Calculations on Al1 Ga3 Se4 [P63mc] with Boltzmann equation in r²SCAN+rVV10 yield a ratio of coherence conductivity κc to total lattice thermal conductivity κL at 300 K (BTE with the r2SCAN functional) of 0.24 %, a κph anisotropy ratio (max/min, 300 K, r2SCAN-BTE) of 29.91, a minimum over directions of the lattice thermal conductivity κl at 300 K from r2SCAN Boltzmann transport of 0.85 W m⁻¹ K⁻¹, an average frequency-normalised phonon linewidth at 300 K (Boltzmann transport, r2SCAN) of 0.67 % and an isotropic average of the lattice thermal conductivity tensor at 300 K (Boltzmann transport, r2SCAN meta-GGA) of 17.31 W m⁻¹ K⁻¹. Calculations on Cu1 La2 Rb1 S4 [Cmcm] with Boltzmann equation in r²SCAN yield a ratio of coherence conductivity κc to total lattice thermal conductivity κL at 300 K (BTE with the r2SCAN functional) of 9.58 %, a κph anisotropy ratio (max/min, 300 K, r2SCAN-BTE) of 1.61, a lattice thermal conductivity along the least conductive direction at 300 K (r2SCAN) of 1.34 W m⁻¹ K⁻¹, an average frequency-normalised phonon linewidth at 300 K (Boltzmann transport, r2SCAN) of 4.13 % and an isotropic average of the lattice thermal conductivity tensor at 300 K (Boltzmann transport, r2SCAN meta-GGA) of 1.70 W m⁻¹ K⁻¹. With Boltzmann equation in r²SCAN, we obtain for Ge1 O6 Te1 Zn1 [P312] a ratio of coherence conductivity κc to total lattice thermal conductivity κL at 300 K (BTE with the r2SCAN functional) of 3.23 %, a κph anisotropy ratio (max/min, 300 K, r2SCAN-BTE) of 1.64, a minimum over directions of the lattice thermal conductivity κl at 300 K from r2SCAN Boltzmann transport of 5.38 W m⁻¹ K⁻¹, an average frequency-normalised phonon linewidth at 300 K (Boltzmann transport, r2SCAN) of 1.55 % and a r²SCAN-calculated mean κph at 300 K of 7.67 W m⁻¹ K⁻¹. With Boltzmann equation in r²SCAN, we obtain for InGa2AlO6 [C2/c] a ratio of coherence conductivity κc to total lattice thermal conductivity κL at 300 K (BTE with the r2SCAN functional) of 3.00 %, a ratio of the largest to the smallest principal lattice thermal conductivity at 300 K calculated with r2SCAN of 1.62, a lattice thermal conductivity along the least conductive direction at 300 K (r2SCAN) of 10.37 W m⁻¹ K⁻¹, a r2SCAN average phonon linewidth-to-frequency ratio at 300 K of 1.2 % and an isotropic average of the lattice thermal conductivity tensor at 300 K (Boltzmann transport, r2SCAN meta-GGA) of 13.18 W m⁻¹ K⁻¹. Calculations on N3 Sc1 Y2 [P-3m1] with Boltzmann equation in r²SCAN yield a ratio of coherence conductivity κc to total lattice thermal conductivity κL at 300 K (BTE with the r2SCAN functional) of 4.01 %, a κph anisotropy ratio (max/min, 300 K, r2SCAN-BTE) of 1.08, a minimum over directions of the lattice thermal conductivity κl at 300 K from r2SCAN Boltzmann transport of 11.27 W m⁻¹ K⁻¹, an average frequency-normalised phonon linewidth at 300 K (Boltzmann transport, r2SCAN) of 2.13 % and a r²SCAN-calculated mean κph at 300 K of 11.8 W m⁻¹ K⁻¹. Calculations on O9 Ta3 Tl1 [P21/m] with Boltzmann equation in r²SCAN yield a ratio of coherence conductivity κc to total lattice thermal conductivity κL at 300 K (BTE with the r2SCAN functional) of 27.98 %, a κph anisotropy ratio (max/min, 300 K, r2SCAN-BTE) of 2.18, a lattice thermal conductivity along the least conductive direction at 300 K (r2SCAN) of 1.75 W m⁻¹ K⁻¹, an average frequency-normalised phonon linewidth at 300 K (Boltzmann transport, r2SCAN) of 3.72 % and an isotropic average of the lattice thermal conductivity tensor at 300 K (Boltzmann transport, r2SCAN meta-GGA) of 2.62 W m⁻¹ K⁻¹. With Boltzmann equation in r²SCAN+rVV10, we obtain for LiSrSb [Pnma] a ratio of coherence conductivity κc to total lattice thermal conductivity κL at 300 K (BTE with the r2SCAN functional) of 3.19 %, a κph anisotropy ratio (max/min, 300 K, r2SCAN-BTE) of 1.61, a minimum over directions of the lattice thermal conductivity κl at 300 K from r2SCAN Boltzmann transport of 2.70 W m⁻¹ K⁻¹, an average frequency-normalised phonon linewidth at 300 K (Boltzmann transport, r2SCAN) of 1.90 % and an average κ_lat (r2SCAN+vdW, 300 K) of 3.46 W m⁻¹ K⁻¹. With Boltzmann equation in r²SCAN, we obtain for As2 Ba2 Zn1 [Ibam] a ratio of coherence conductivity κc to total lattice thermal conductivity κL at 300 K (BTE with the r2SCAN functional) of 8.00 %, a κph anisotropy ratio (max/min, 300 K, r2SCAN-BTE) of 1.53, a minimum over directions of the lattice thermal conductivity κl at 300 K from r2SCAN Boltzmann transport of 1.15 W m⁻¹ K⁻¹, an average frequency-normalised phonon linewidth at 300 K (Boltzmann transport, r2SCAN) of 2.60 % and a r²SCAN-calculated mean κph at 300 K of 1.4 W m⁻¹ K⁻¹. Calculations on Cu2 Hf1 Te3 [C2/m] with Boltzmann equation in r²SCAN yield a ratio of coherence conductivity κc to total lattice thermal conductivity κL at 300 K (BTE with the r2SCAN functional) of 4.02 %, a κph anisotropy ratio (max/min, 300 K, r2SCAN-BTE) of 2.28, a minimum over directions of the lattice thermal conductivity κl at 300 K from r2SCAN Boltzmann transport of 1.52 W m⁻¹ K⁻¹, an average frequency-normalised phonon linewidth at 300 K (Boltzmann transport, r2SCAN) of 2.37 % and a r²SCAN-calculated mean κph at 300 K of 2.4 W m⁻¹ K⁻¹. Calculations on Mg2 O3 Zn1 [P-3m1] with Boltzmann equation in r²SCAN yield a ratio of coherence conductivity κc to total lattice thermal conductivity κL at 300 K (BTE with the r2SCAN functional) of 3.99 %, a κph anisotropy ratio (max/min, 300 K, r2SCAN-BTE) of 1.63, a minimum over directions of the lattice thermal conductivity κl at 300 K from r2SCAN Boltzmann transport of 8.80 W m⁻¹ K⁻¹, an average frequency-normalised phonon linewidth at 300 K (Boltzmann transport, r2SCAN) of 1.92 %, an isotropic average of the lattice thermal conductivity tensor at 300 K (Boltzmann transport, r2SCAN meta-GGA) of 12.47 W m⁻¹ K⁻¹ and a mean phonon thermal conductivity κph at 300 K and 20 nm grain size calculated with the r2SCAN functional of 6.45 W m⁻¹ K⁻¹. With Boltzmann equation in r²SCAN+rVV10, we obtain for Ba1 Cu2 Se4 Sn1 [Ama2] a ratio of coherence conductivity κc to total lattice thermal conductivity κL at 300 K (BTE with the r2SCAN functional) of 11.71 %, a κph anisotropy ratio (max/min, 300 K, r2SCAN-BTE) of 1.44, a minimum over directions of the lattice thermal conductivity κl at 300 K from r2SCAN Boltzmann transport of 1.08 W m⁻¹ K⁻¹, an average frequency-normalised phonon linewidth at 300 K (Boltzmann transport, r2SCAN) of 4.62 % and an isotropic average of the lattice thermal conductivity tensor at 300 K (Boltzmann transport, r2SCAN meta-GGA) of 1.33 W m⁻¹ K⁻¹. With Boltzmann equation in r²SCAN, we obtain for Ga2 Mg1 N4 Si1 [I-42m] a ratio of coherence conductivity κc to total lattice thermal conductivity κL at 300 K (BTE with the r2SCAN functional) of 0.16 %, a κph anisotropy ratio (max/min, 300 K, r2SCAN-BTE) of 1.10, a minimum over directions of the lattice thermal conductivity κl at 300 K from r2SCAN Boltzmann transport of 80.96 W m⁻¹ K⁻¹, an average frequency-normalised phonon linewidth at 300 K (Boltzmann transport, r2SCAN) of 0.37 % and a r²SCAN-calculated mean κph at 300 K of 86.3 W m⁻¹ K⁻¹.